Computed values

Q: What does r2SCAN on HSE06 geometries give for B on Si's site next to In on Si's site in diamond cubic Si (space group Fd-3m) (charge -1, spin 1/2, about C3v symmetry, nucleus: Si with 4 Si at 2.36 Å, 5.69 Å from the atom with the most spin, mean of 3 alike) (remark: the isotropic part lacks core polarization)?
A: The isotropic ²⁹Si hyperfine coupling a is -7.52 MHz and the axial ²⁹Si hyperfine coupling b (A∥ = a + 2b) is -1.75 MHz.

Task: estimate the HSE06 result for Au_Si in β-Si₃N₄ (charge +1, spin 1, about C1 symmetry, nucleus: Si with 4 N at 1.70 to 1.77 Å, 1.77 Å from the atom with the most spin) (remark: the isotropic part lacks core polarization).
Answer: isotropic ²⁹Si hyperfine coupling a 8.96 MHz and axial ²⁹Si hyperfine coupling b (A∥ = a + 2b) -0.28 MHz

Q: What does r2SCAN on HSE06 geometries give for the V_C–N_C center in zinc-blende SiC (3C polytype, charge 0, spin 1/2, about Cs symmetry, nucleus: Si with 4 C at 1.88 to 1.89 Å, 3.06 Å from the atom with the most spin, mean of 2 alike) (remark: the isotropic part lacks core polarization)?
A: The isotropic ²⁹Si hyperfine coupling a is -18.1 MHz and the axial ²⁹Si hyperfine coupling b (A∥ = a + 2b) is -2.43 MHz.